First-principles data

1. intermetallic UAu3Al4 (P4/mmm): the Hubbard-I limit (on PBEsol, with multiplets scaled as the lanthanides' are) f-ion valence in the Hubbard-I approximation 3, Hubbard-I charge-transfer energy ΔCT (filled bands → f shell) 3.7 eV
2. ThNi8BeSi4 (thorium nickel beryllium silicide) (Cc): r2SCAN formation energy from the elements -0.57 eV per atom
3. RbMn4S4Cl (Cmmm): PBE maximum local magnetic moment 3.24 Bohr magnetons, saturation magnetization 0.00 T, energy by which FM order is favored over the best competing order -214 meV per magnetic atom
4. intermetallic CeNi2Pt3 (P6/mmm): PBE maximum local magnetic moment 0.50 Bohr magnetons, saturation magnetization 0.03 T, absolute spin polarisation at the Fermi level 36 %, energy by which FM order is favored over the best competing order 8 meV per magnetic atom